We ran r²SCAN+rVV10 on the band of the umbrella of SiH3 bonded to Ge (2 modes per cell) at the reacting site after the step Si2H6(g) → SiH3* + SiH3* (at two bonded surface atoms (bare Ge and bare Ge)) on otherwise H-passivated (110) surface of Si (in-plane cell area of 1.3 nm²) (remark: the product may have lower forms) and found that its harmonic wave number of the lowest-energy mode in the band is 852 cm⁻¹, its maximum harmonic wavenumber among the band's modes is 874 cm⁻¹, its harmonic wavenumber for polarization perpendicular to the surface is 874 cm⁻¹ and its harmonic frequency for in-plane polarization is 852 cm⁻¹. When the band of the bend of CH bonded to two C and Hf (mixed with the C-C stretch of CH bonded to two C and Hf; the 3rd highest in wavenumber of 5 such; 2 modes per cell) at the reacting site before the step O-H* + O-Hf(C5H5)(NMe2)2* → (O)2Hf(C5H5)(NMe2)* + HNMe2 (earlier: HfCp(NMe2)3 binds at O-H and loses NMe2 as HNMe2) on a-SiO2 with 4.1 surface OH sites per nm² (in-plane cell area of 1.5 nm²) is calculated with r²SCAN+rVV10 (remark: such values missed their lab check in r2SCAN+rVV10; one small patch, and a learned potential made the glass), the harmonic wave number of the lowest-energy mode in the band is 1031 cm⁻¹ and the maximum harmonic wavenumber among the band's modes is 1039 cm⁻¹.